Calculated properties

| Formula | Case | Functional | Remark | Result |
|---|---|---|---|---|
| Al(N(CH3)2)Br2(ads) → AlBr2(ads) + N(CH3)2(ads) on D0₂₃ ZrAl3(110) (Al-terminated) | - | optB88-vdW//rev-vdW-DF2 | the same calculation in rev-vdW-DF2 missed its lab check | activation barrier relative to the adsorbed reactant 0.80 eV; transition-state energy relative to the gas-phase reactant -1.96 eV |
| aqueous oxidation of the Si-Si bond of SiH-Si at a corner of a ten-atom cage cut from silicon and capped with H, as on a (111) face (a cluster model of silicon) by H2O2 with F⁻ | microsolvated by 3 additional waters, 1 M etchant with its components preassociated, oxidation via a stepwise route | ωB97M-V/C-PCM//B3LYP-D4 | this method missed its lab check; the change with temperature is unreliable | log10 of the pseudo-first-order Eyring rate constant per bond in s⁻¹ at 80 °C and 1 mol/L preassociated etchant -3.5 |
| amorphous SiO2 with free surface OH in reconstructed form, with HCl added at 2.8 per nm² | recoil ejection of HCl from the surface, single trajectory, 0.7143 eV kick to the whole HCl along the outward normal, not covalently bound, Cl 1.35 Å below the topmost atom, 1.45 nm² surface cell at 0 K | r²SCAN molecular dynamics | a learned potential made the glass | instantaneous restoring force experienced by the HCl moiety at time 230.8 fs 0.11 eV/Å; instantaneous restoring force experienced by the HCl moiety at time 278.8 fs 0.10 eV/Å; instantaneous restoring force experienced by the HCl moiety at time 334.3 fs 0.07 eV/Å |
| interstitial H near the HfO2/GaAs(001) interface, the GaAs being Ga-terminated | 0.7 Å into the amorphous HfO2 from interface 2, the lower cation-terminated (001) face of GaAs against HfO2, bonded to 1 O at charge +1, bonded to 1 O at charge -1 | HSE06 | one site in one model; the H stays a proton, with its electrons on the stack's own atoms; this method missed its lab check | Fermi contact coupling of 69Ga at the atom carrying the most spin, charge state 0 2575.7 MHz |
| bare Ir(111) | C atom (bonded to H and 2 C, and to Ir of the surface; C-C 1.48 to 1.51 Å, C-surface Ir 2.10 Å; one of 2 alike) of intact adsorbed (1,3-cyclohexadiene)(methylcyclopentadienyl)iridium, coverage 0.98 per nm² | r²SCAN on r²SCAN+rVV10 geometries | partly dissociated, with a bond stretched by over 18% | net Bader charge of the carbon atom in the ground state -0.08 e; Bader charge on core-ionised C, counting the hole's positive charge -1.07 e; increase in the adsorbate's Bader electron population with the core hole (an overestimate of the charge transfer) 0.95 |
| Mo_Al near the amorphous Al2O3/MoS2 monolayer heterointerface | at a depth of 5.0 Å in amorphous Al2O3 from interface 1, 4-fold coordinated by O | HISS | one site in one model; includes a wider rearrangement of the stack; not converged with the cell's size; the same calculation in HSE06 missed its lab check | defect level (+2/+1) above the valence band edge of monolayer MoS2 1.10 eV |
| gaseous GeF(hmds) | name: (bis(trimethylsilyl)amido)fluorogermanium | binary-encounter-Bethe (BEB) theory on G0W0 levels//ωB97X-D3(BJ) | not checked against measurements | energy of the electron-impact ionisation cross-section maximum 72 eV |
| gas-phase ion-pair formation e⁻ + Mo(vtms)(CO)5 → Mo(CO)5⁻ + SiMe3(vinyl)⁺ + e⁻ | vtms: vinyltrimethylsilane | PBE0-D3(BJ)//ωB97X-D3(BJ) | not checked against measurements | Eth (thermochemical, 0 K) 8.14 eV |